We ran HSE06 (relaxed in HSE06) on a molecule of O2 occupying an interstice of an amorphous InGaZnO4 network quenched at 270 kelvin per picosecond (at a site beside a void where it rests at charge 0 as a triplet O2 molecule, with O bonded to In at 2.60 Å, and O bonded to Zn at 2.37 Å) (remark: a learned potential made the glass; not checked against measurements, and a related check on crystals missed; one site in one model) and found that its effective correlation energy U_eff is 0.41 eV. When the gas-phase dissociation MoCp(CO)2⁺ → MoCp(CO)⁺ + CO is calculated with ωB97M-V//ωB97X-D3(BJ) (remark: not checked against measurements; far from the other functionals; a ground state's spin is unsure), the ΔE_diss(0 K) is 1.52 eV.